First-principles data

Ga(010)/HfO₂(1̄11) (baddeleyite type) interface by r2SCAN+rVV10 (remark: this method failed a lab check: a work of adhesion's change between two substrates) => work of separation W_sep 0.960 J/m², effective work of adhesion min(W_sep, 2γ_metal) 0.964 J/m²
Pmmn Cu3Sn(100) on Cmcm ZrSi(001) by r2SCAN+rVV10 => work of separation W_sep 2.59 J/m², shortest interatomic distance across the interface 2.32 Å, contact potential Vc 1.07 eV
Sn(101) grown on In(101) by r2SCAN+rVV10 => work of separation W_sep 1.06 J/m², shortest interatomic distance across the interface 2.94 Å, contact potential Vc 0.432 eV
Rh(111)/wolframite-structured InTaO₄(010) interface by r2SCAN+rVV10 (remark: this method failed a lab check: a work of adhesion's change between two substrates) => work of separation W_sep 1.50 J/m², effective work of adhesion min(W_sep, 2γ_metal) 1.50 J/m², contact angle (CA) 116 deg
Au(110) grown on ZnSb(001), lattice match 4 by r2SCAN+rVV10 (remark: this method failed a lab check: work of separation) => work of separation W_sep 1.53 J/m²
K₂Se₃(100) grown on Ta₃N₅(001) by r2SCAN+rVV10 => work of separation W_sep 0.645 J/m², shortest interatomic distance across the interface 2.62 Å, interfacial dipole energy 0.703 eV
Rb₂PbCl₆(111) grown on CsN₃(101) by r2SCAN+rVV10 => work of separation W_sep 0.243 J/m², shortest interatomic distance across the interface 2.92 Å, interfacial dipole energy 1.06 eV
Fe(110) grown on LaTaO₄(100) by r2SCAN+rVV10 (remark: this method failed a lab check: work of separation) => work of separation W_sep 0.811 J/m²
Ba₂ZnN₂(001) grown on LiRhO₂(101̄4) by r2SCAN+rVV10 => work of separation W_sep 1.33 J/m², shortest interatomic distance across the interface 2.17 Å, interfacial dipole energy -3.04 eV
As₂O₅(100) grown on ZrCoBi(100) by r2SCAN+rVV10 => work of separation W_sep 2.78 J/m², shortest interatomic distance across the interface 1.87 Å, interfacial dipole energy 3.73 eV
BaAg₂(011) grown on Pd₃Sn(111) by r2SCAN+rVV10 => work of separation W_sep 1.76 J/m², shortest interatomic distance across the interface 2.72 Å, contact potential Vc -2.43 eV
Fm-3m BaSe(100) on P63/mmc MoSe2(0001) by r2SCAN+rVV10 => work of separation W_sep 0.362 J/m², shortest interatomic distance across the interface 3.48 Å, interfacial dipole energy -0.442 eV
AuSn₄(010) grown on RuTe₂(100) by r2SCAN+rVV10 (remark: this method failed a lab check: work of separation) => work of separation W_sep 0.917 J/m²
BeTe(110) grown on MoSe₂(0001) by r2SCAN+rVV10 => work of separation W_sep 0.219 J/m², shortest interatomic distance across the interface 3.68 Å, interfacial dipole energy -0.127 eV
Fd-3m Ti2C(100) on Fm-3m HoS(100) by r2SCAN+rVV10 => work of separation W_sep 1.57 J/m², shortest interatomic distance across the interface 2.41 Å, contact potential Vc 1.52 eV
ZnTe(100) grown on SrS₂(001) by r2SCAN+rVV10 => work of separation W_sep 1.59 J/m², shortest interatomic distance across the interface 2.31 Å, interfacial dipole energy -0.333 eV